Calculations on the (10-10) facet of Sc4AgIn2Ga intermetallic in No. 166 (d_slab = 5.6 Å) with optPBE-vdW yield a density of states within about 0.2 eV of the Fermi level of 1.262 states/eV per atom.

Calculations on WCuAl intermetallic in No. 151 with EAM (force field) (remark: without LO-TO splitting) yield a highest zone-center phonon of 284 cm-1.

With GGA-PBEsol, we obtain for LiCsSeO4 in No. 216 a lowest optical phonon at the zone centre (negative if imaginary) of -83.95 cm⁻¹.

With SOGGA, we obtain for Li8Te3SeO16 in No. 3 (remark: doubtful) a hole mass (harmonic mean over directions) of 3.928 m_e.

Calculations on a neutral Cr-site vacancy in calcium chromium boride (CaCr2B6) in No. 71 (supercell of 27 atoms) with HSE yield a density of states within about 0.4 eV of the Fermi level of 0.246 states/eV per atom.

Calculations on a neutral Pd antisite on the As site in palladium copper arsenide (Pd2CuAs) in No. 225 (32 atoms per supercell, pure elements as reference) with WC (remark: doubtful: it includes the strain energy of another functional's geometry) yield a formation energy of 0.2 eV.

Calculations on the (11-20) facet of Pt3Cu4 intermetallic in No. 160 (d_slab = 6.7 Å) with HISS (remark: doubtful: it includes the strain energy of another functional's geometry) yield a surface energy of 1.9 J/m2.

Calculations on the (100) facet of BaCa3Pd intermetallic in No. 107 (d_slab = 11.4 Å) with SCAN+rVV10 (remark: doubtful: it includes the strain energy of another functional's geometry) yield a surface energy of 0.5 J/m2.

Calculations on a neutral S-site vacancy (next to 1 Ta and 2 Zr) in tantalum zirconium sulfide (TaZrS4) in No. 10 (24 atoms per supercell, pure elements as reference) with MACE-MPA-0 (machine-learned potential) (remark: doubtful: it includes the strain energy of another functional's geometry) yield a formation energy of 2.8 eV.

Calculations on the (100) facet of strontium ruthenium copper oxide (Sr2RuCuO6) in No. 87 (d_slab = 7.9 Å) with GGA-PBEsol yield a calculated band gap of 0.0 eV.

With rev-vdW-DF2, we obtain for the (010) surface of Al2GaP2As in Imm2 (7.8 Å film) an electron affinity of 4.4 eV.

With r2SCAN+rVV10, we obtain for Zr2N2O in No. 139 a volume of 18 Å³/atom.

With r²SCAN, we obtain for Sm2SbO2 in I4/mmm a density of states within about 0.2 eV of the Fermi level of 1.149 states/eV per atom, a spin polarisation near the Fermi level of 88.86 % and a largest spin moment on one atom of 4.959 μB.

Calculations on the (100) facet of RuIn3 intermetallic in No. 136 (d_slab = 14.0 Å) with r²SCAN yield a work function of 4.0 eV.

Calculations on Ti2Pt9Zn intermetallic in No. 123 with r²SCAN yield a lattice constant a of 3.914 Å and a lattice constant c of 11.70 Å.

Calculations on N-site As (site 1 of 4) in ZrHf4CN4 in No. 107 (sublattice concentration 1/20) with r²SCAN (remark: doubtful) yield a substitution energy of 5.0 eV.

Calculations on Ag3TiF7 in R3m with r²SCAN yield a lattice constant a of 7.201 Å and a lattice constant c of 9.724 Å.

Calculations on Zn-site Hg (site 1 of 2) in ScZr5Zn4 intermetallic in No. 123 (sublattice concentration 1/16) with GAM (remark: doubtful: it includes the strain energy of another functional's geometry) yield a substitution energy of 0.9 eV.

Calculations on a neutral Se-site vacancy (site 2 of 2) in ordered BaS0.25Se0.75 in No. 166 (supercell of 32 atoms) with r²SCAN yield a mean outward shift of the defect site's first shell of neighbours of 0.075 Å and a largest shift of a host atom of 0.078 Å.

With GGA-PBEsol, we obtain for Zr4Cu2Au2AlGa3 in Cmm2 a shear modulus (Hill average) of 56.76 GPa, a Young's modulus (Hill average) of 147.9 GPa, a highest zone-centre vibration of the computed cell of 312.0 cm⁻¹, an energy of mixing from Zr4Au4AlGa3 and Zr4Cu4AlGa3 in the P-43m structure of 13.32 meV/atom, a Poisson's ratio (Hill average) of 0.303 and a longitudinal speed of sound in a polycrystal of 4.933 km/s.

Calculations on O-site S (4-fold site) in barium uranium copper oxide (Ba2UCuO6) in No. 87 (sublattice concentration 1/18) with HSE (remark: doubtful) yield a calculated widest gap near the Fermi level of 2.144 eV, a calculated gap between filled and empty levels of 2.144 eV, a net spin moment of the cell of 1 μB and a largest spin moment on one atom of 0.730 μB.

Calculations on Au12InSi in R-3 with r²SCAN (remark: doubtful: it relaxed to a cell whose proportions differ from the given one's by over 8%) yield a density of states within about 0.4 eV of the Fermi level of 0.265 states/eV per atom.

Calculations on Co3Ni3Cu intermetallic in No. 160 with BEEF-vdW yield a density of states within about 0.4 eV of the Fermi level of 1.072 states/eV per atom, a spin polarisation near the Fermi level of -64.19 % and a largest spin moment on one atom of 1.696 μB.

With MACE-MPA-0 (machine-learned potential), we obtain for BaSr2Au3O6 in C2/m a volume of 21 Å³/atom.

Calculations on the (110) facet of Mg5La2Y intermetallic in No. 139 (d_slab = 7.7 Å) with GGA-PBEsol yield a work function of 3.4 eV.

Calculations on Ba3CaZn2N2Sb2 in Pm with MACE-MPA-0 (machine-learned potential) yield a volume of 27 Å³/atom.

With HSE, we obtain for the (010) facet of CuBSSe in No. 9 (d_slab = 10.8 Å) a calculated band gap of 2.3 eV.

Calculations on cesium zinc arsenide (CsZnAs) in No. 129 with PET-OMAD-S (machine-learned potential) yield an elastic constant C44 of 23.22 GPa, a Poisson's ratio (Hill average) of 0.192, a longitudinal speed of sound in a polycrystal of 3.078 km/s, a transverse speed of sound in a polycrystal of 1.901 km/s and an elastic Debye temperature of 207.2 K.

Calculations on the (110) facet of ordered Hf0.25Zr0.5Ti0.25N in No. 99 (d_slab = 11.2 Å) with r²SCAN yield a surface energy of 1.5 J/m2.

With HSE, we obtain for Si-site Re in chalcopyrite MgSiP2 in No. 122 (sublattice concentration 1/8) a calculated widest gap near the Fermi level of 0.763 eV, a calculated gap between filled and empty levels of 0.763 eV, a net spin moment of the cell of 1 μB and a largest spin moment on one atom of 0.681 μB. Experiment gives undoped MgSiP2 (chalcopyrite, I-42d) a band gap of 2.03 eV (298 K, pseudodirect, E perpendicular to c, photoconductivity).

Calculations on the (10-10) facet of indium tin bromide (InSnBr3) in No. 148 (d_slab = 8.9 Å) with GGA-PBEsol yield a surface energy of 0.1 J/m2.

Calculations on MgScRhPd intermetallic in No. 216 with r²SCAN yield a volume of 16 Å³/atom.